r²SCAN run on DyAgIn₂ (I4/mmm, no. 139) finished: E_form = -0.47 eV per atom
r²SCAN run on Co₃Ni₈ (C2/m, no. 12) finished: E_form = 0.00 eV per atom